1. Si, Ge_Si-Fe_i pair, charge +1, spin 3/2, about Cs symmetry, nucleus: Si with 3 Si at 2.35 Å and 1 Ge at 2.39 Å, 4.62 Å from the atom with the most spin: DD-PBE0 on HSE06 geometries Voronoi atomic spin population ρ 0.008 electrons
2. quartz (SiO2) (space group P3221), Au_Si, charge 0, spin 1/2, about C1 symmetry, nucleus: Si with 4 O at 1.60 to 1.65 Å, 4.81 Å from the atom with the most spin: DD-PBE0 on HSE06 geometries Voronoi atomic spin population ρ -0.004 electrons
3. β-Si3N4, C_Si, charge -1, spin 1/2, about C1 symmetry, nucleus: Si with 4 N at 1.72 to 1.77 Å, 3.0 Å from the atom with the most spin: HSE06 hybrid DFT (remark: this charge is never the stable one) Voronoi atomic spin population ρ 0.023 electrons, site-projected net spin of s character (PAW sphere) 0.008 electrons, p-orbital spin population in the atom's PAW sphere 0.010 electrons, integrated d spin density inside the atomic PAW sphere 0.002 electrons
4. 4H-SiC, Al_Si-V_C pair, 4H polytype, charge -2, spin 1/2, on the hexagonal site of Si and the quasi-cubic site of C, about Cs symmetry, nucleus: C with 3 Si at 1.84 to 1.86 Å and 1 Al at 2.05 Å, 3.57 Å from the atom with the most spin, mean of 2 alike: r2SCAN on HSE06 geometries Voronoi atomic spin population ρ 0.017 electrons